DFT results

r²SCAN predicts that 4H-SiC (P63mc) with O on 6.25% of the Si sites (3.0×10²¹ cm⁻³) (periodic array of neutral dopants, site beside 4 C (quasi-cubic), at the undoped r2SCAN lattice, site symmetry m, no spin-orbit coupling) (remark: not checked against measurements; the structure may be peculiar to so small a cell; another form is close in energy, and other methods may prefer it) has a ΔE of the fourth-lowest split CBM level relative to the undoped CBM of 0.726 eV and a spectral weight of the fourth-lowest level into which the conduction band edge splits of 10 %.
HSE06 ΔSCF gives a Si atom (bonded to 1 F at 1.60 Å, 1 O at 1.65 Å and 2 Si at 2.31 to 2.33 Å; bonded to the added F; 0.8 Å into the Si from the interface) at a Si dangling bond (backed by two Si and one O) with added F (charge 0; 0.2 Å into the Si from the interface) in a stack of Si(001)–Al₂O₃ interface (remark: atoms' shifts narrowly missed their lab check; one small model of the interface; the frozen core made Si's shifts 12% too large in test molecules) a change in the same atom's Si 2p binding energy on introducing the defect of 1.00 eV.
r²SCAN predicts that substitutional Sc on the Al site at the Al₃Sc(111)/Ru(0001) coincidence interface (one antisite atom per 0.87 nm², matched at 3:13 surface cells, rotated by 16.1°, Ru strained by 2.7% and 2.7%) (remark: not checked against measurements; an idealized interface, with no sites tried inside the Ru; the conductor would break within itself first) has a free-surface segregation energy from a substitutional site in bulk Al3Sc (negative if bound) (antisite atom on the Ru fracture surface) of -1.11 eV.
r²SCAN gives Ag at the Σ5 symmetric tilt grain boundary on the (310) plane with [001] tilt axis in fcc Ir (substituting on the most open Ir site, one solute atom per 0.94 nm²) (remark: this method missed its lab check) a ΔE_seg (bulk Ir substitutional reference, negative = exothermic segregation) of -1.04 eV.
LAK with a full core hole on r²SCAN geometries gives an O atom (neighbours Ga at 1.82 Å (which has 4 O), Ga at 1.92 Å (5 O), Ga at 1.98 Å (5 O)) in a-GaZnO (Ga:Zn = 5:1) (defect-free, quenched sample 6, 1 eV broadening, energy scale calibrated to ZnO's measured peak) (remark: such values missed their lab check; a learned potential made the glass) an E_onset (O K-edge, σ = 0.25 Mb) of 532.58 eV, a centre of gravity of the oxygen K-edge X-ray absorption spectrum over 528–548 eV of 538.78 eV, a 1st peak energy in O K-XANES (of 3 peaks) of 534.3 eV, an absorption peak position E_peak at the O K edge (peak 2 of 3) of 539.6 eV and a position of the 3rd of 3 oxygen K-edge X-ray absorption peaks of 542.9 eV.
HSE06 + one-dimensional multiphonon theory gives F incorporated on the O sublattice next to an In vacancy in cubic In₂O₃ (on the In site with 6 O neighbours at a mean 2.19 Å, net spin 1 μB at charge -1 and 0 μB at charge -2) (remark: one charge is never the lowest (negative U); other routes probably dominate; such values missed their lab check badly, and real capture can be far faster) a σ_n(T = 300 K) for direct multiphonon capture of an electron at a defect of charge -1 of 7.2e-19 cm², a σ_n(T = 150 K) for direct multiphonon capture of an electron at a defect of charge -1 of 3.1e-19 cm², a σ_n(T = 450 K) for direct multiphonon capture of an electron at a defect of charge -1 of 9.6e-19 cm², an electron capture coefficient C_n at 300 K by direct multiphonon capture, initial charge state -1 of 1.8e-11 cm³/s and a thermal activation energy of σ_n near 300 K, electron capture at q = -1 of 0.02 eV.
LAK on r²SCAN geometries predicts that a Ga atom (bonded to 4 O; 3.88 Å from the defect) at interstitial H (charge -1; as a hydroxyl; nearest metals Zn at 2.5 Å, Ga at 2.7 Å, In at 2.7 Å, Zn at 2.7 Å and In at 2.9 Å) in non-crystalline In–Ga–Zn oxide with [In]:[Ga]:[Zn] = 3:1:1 (remark: such values missed their lab check; a learned potential made the glass; it may ionize in a larger cell; metals trap two of the electrons, and in HSE06 such forms are almost never as stable as charge +1) has a C_Q(⁷¹Ga) of -12.8 MHz.
harmonic transition-state theory on rev-vdW-DF2 predicts that AlCl₃* dissociation to AlCl₂* + Cl* over Al-precovered, Al-terminated RuAl(100) (14.9 adatoms/nm²) (1.07 nm² cell) (remark: this method missed its lab check on clean surfaces' barriers; the layer is metastable; may be too fast, as any rise to the separated fragments isn't counted) has a log10 of the forward rate coefficient in s⁻¹ at 200 °C of 9.5, a log10 of the forward rate coefficient in s⁻¹ at 300 °C of 10.1, a log10 of the forward rate coefficient in s⁻¹ at 400 °C of 10.5 and a log10 of the reactive sticking coefficient at 300 °C of 0.0.